First-principles data

Task: estimate the DFT-PBEsol result for a Cs-on-Ba substitution (Cs_{Ba}) (site 2 of 3) in tetragonal Ba3LaO12Ti4 (space group P4/mmm) (1 in every 6 substituted).
Answer: substitution energy E_sub 3.45 eV

Task: estimate the MACE-MPA-0+D3(BJ) (machine-learned potential) result for a Zn-on-Hg substitution (Zn_{Hg}) in trigonal Cd5HgSeTe5 (space group P3m1) (1 in every 4 substituted).
Answer: substitution energy E_sub -0.55 eV

Q: What does r2SCAN+rVV10 give for a Si-on-C substitution (Si_{C}) in rhombohedral CI2Y2 (space group R-3m) (1 in every 7 substituted)?
A: The substitution energy E_sub is -0.06 eV.

Task: estimate the rVV10 result for a Ge-on-Bi substitution (Ge_{Bi}) (site 3 of 3) in monoclinic Bi3InTe6 (space group Cm) (1 in every 9 substituted).
Answer: substitution energy E_sub 0.65 eV